{"compound": "α-Al2O3", "system": "Si_Al–Si_Al pair, charge -1, spin 1/2, about C3 symmetry, nucleus: Al with 6 O at 1.89 to 1.97 Å, 2.85 Å from the atom with the most spin", "method": "r²SCAN on HSE06 geometries", "remark": "this charge is never the stable one", "e²qQ/h of ²⁷Al [MHz]": 1.04, "∫(ρ↑ − ρ↓) dV over the atom's Voronoi cell [electrons]": 0.045}